Calculations on electron-impact dissociative attachment of CHCl2Br gas forming CHCl2 and Br⁻ with B2GP-PLYP-D3(BJ)//ωB97X-D3(BJ) (remark: not checked against measurements) yield a thermochemical onset at 0 K of -0.80 eV. Calculations on NH2 on clean Rh(111) (molecular adsorption, coverage 1.01 nm⁻²) with vdW-DF2 yield a shortest N(adsorbate)-Rh(surface) bond length of 2.12 Å. Calculations on an ordered monolayer of the alcohol C12H26O (R-OH → RO* + ½ H2, R = dodecyl) on bare W(110) (3.54 molecules per nm², 1 per cell) with r²SCAN+rVV10 on rev-vdW-DF2 geometries (remark: this kind of calculation missed its lab check; such changes were mostly too negative) yield a work-function modification Δϕ due to the coating of -2.23 eV. Calculations on a Zn atom occupying a Ga lattice site in β-gallia (charge +1, spin 1, on the Ga site with 4 O at a mean 1.84 Å, about Cs symmetry, nucleus: Ga with 4 O at 1.82 to 1.87 Å, 3.23 Å from the atom with the most spin) with PBEsol on HSE06 geometries (remark: the isotropic part lacks core polarization) yield a ⁶⁹Ga isotropic hyperfine coupling of -29.5 MHz and an anisotropic part (A∥ − a_iso)/2 of the ⁶⁹Ga hyperfine interaction of 0.68 MHz. With r²SCAN+rVV10, we obtain for the band of the Ge-H stretch of GeH bonded to four Ge (one mode per cell) at the reacting site after the step GeH3* → GeH* + H2(g) (at two bonded surface atoms (Ge-GeH3 and Ge-H)) on otherwise H-covered Ge(110) (1.4 nm² cell) (remark: not checked against measurements; this method's intensities are noisy on Si and Ge, and weak ones by twofold or more; the product may have lower forms) a surface-normal component of the infrared intensity per cell of 4.5 km/mol. With ωB97M-V//ωB97X-D3(BJ), we obtain for gaseous MoF4Cl2 (name: dichlorotetrafluoromolybdenum) (remark: not checked against measurements) an IE_v of 12.40 eV, an adiabatic IE of 10.95 eV, an EA_vert of 4.43 eV, an adiabatic electron affinity E_ea of 4.80 eV and a vertical electron detachment energy of the anion of 5.09 eV. With HSE06, we obtain for a Pt atom occupying a Si lattice site in 4H-silicon carbide (lowest-energy configuration for each charge state) (remark: the spin is unsure; not checked against measurements) an ε(+1/0) − E_VBM at ΔV/V = -1.5% (hydrostatic) of 1.212 eV, an ε(+1/0) − E_VBM at ΔV/V = +1.5% (hydrostatic) of 1.180 eV, a (+1/0) charge transition level above the VBM at -2% biaxial strain in the (001) plane of 1.224 eV, a (+1/0) charge transition level above the VBM at +2% biaxial strain in the (001) plane of 0.946 eV, a (+1/0) charge transition level above the VBM at -1% strain under uniaxial stress along [100], most favorable defect orientation of 1.113 eV and a (+1/0) charge transition level above the VBM at +1% strain under uniaxial stress along [100], most favorable defect orientation of 1.093 eV. Calculations on Si-terminated IrSi(011) slab (axes b < a < c) carrying adsorbed C2H2 with RPBE//rev-vdW-DF2 (remark: the same calculation in rev-vdW-DF2 missed its lab check on binding energies) yield a Gibbs adsorption energy within the harmonic approximation at 200 °C and 10 Pa of -0.26 eV, a Gibbs adsorption energy within the harmonic approximation at 300 °C and 10 Pa of 0.01 eV and a Gibbs adsorption energy within the harmonic approximation at 400 °C and 10 Pa of 0.27 eV. Calculations on the gas-phase dissociative electron attachment e⁻ + WF5(NEt2) → WF5 + NEt2⁻ with PBE0-D3(BJ)//ωB97X-D3(BJ) (remark: not checked against measurements) yield a thermochemical onset at 0 K of 2.48 eV. Calculations on the gas-phase reaction HfCpF3 → HfCpF2 + F with a collision-limit estimate on PBE0-D3(BJ) (remark: not checked against measurements) yield a log₁₀ of the upper-bound high-pressure-limit rate coefficient in s⁻¹ at 200 °C of -51.2, a log₁₀ of the upper-bound high-pressure-limit rate coefficient in s⁻¹ at 300 °C of -39.1 and a log₁₀ of the upper-bound high-pressure-limit rate coefficient in s⁻¹ at 400 °C of -30.6. With B2GP-PLYP-D3(BJ)//ωB97X-D3(BJ), we obtain for the gas-phase dissociative electron attachment e⁻ + ReO2(OMe) → ReO(OMe)⁻ + O (remark: not checked against measurements) a thermochemical onset at 0 K of 5.53 eV. With LAK on r²SCAN geometries, we obtain for an O atom (bonded to 1 In, 1 Ga and 2 Zn at 1.77 to 2.38 Å) in non-crystalline InGaZnO4 (no defects, quench #8) (remark: such values missed their lab check; a learned potential made the glass) a ¹⁷O C_Q of -3.14 MHz. Calculations on PH3 on clean Ir(111) (molecular adsorption, coverage 0.98 nm⁻²) with r²SCAN+rVV10 (remark: at best metastable, as a reacted form is lower in r2SCAN+rVV10) yield a shortest P(adsorbate)-Ir(surface) bond length of 2.23 Å and a largest Δd(P-H) on adsorption of -0.009 Å. With harmonic transition-state theory on rev-vdW-DF2, we obtain for CH3CH2OH* + Cl* → CH3CH2O* + HCl* on Ru(0001) (remark: this method missed its lab check on barriers) a common logarithm of the rate constant of the forward reaction in s⁻¹ per site, at 200 °C and unit coverages of -3.8, a common logarithm of the rate constant of the forward reaction in s⁻¹ per site, at 300 °C and unit coverages of -0.7, a common logarithm of the rate constant of the forward reaction in s⁻¹ per site, at 400 °C and unit coverages of 1.5 and a log10 of the reverse rate constant in s⁻¹ at 300 °C, per site at unit coverages of 8.4. With DD-RSH-CAM, we obtain for the Ru interstitial in hexagonal lanthanum(III) oxide (space group P-3m1, #164) (remark: a lower state may be missing; this method missed its lab check on levels) a ZPL energy for electron capture by the +3 charge state of 3.95 eV, a relaxation energy for electron capture in charge state +3 of 0.94 eV, a mean phonon energy E_ph for capture of an electron by the +3 charge state of 56 meV, a lower bound on the HR factor for electron capture at charge +3 of 16.8, a classical barrier height E_b for radiationless electron capture at defect charge +3 of 2.41 eV and a free-to-bound emission peak (radiative electron capture, initial q = +3) of 3.01 eV. With r²SCAN-D4//PBE0-D3(BJ), we obtain for the gas-phase reaction MoCl5(NHMe) → MoCl5 + NHMe (remark: not checked against measurements) a bond dissociation energy at 298 K (as an enthalpy) of 158.6 kJ/mol.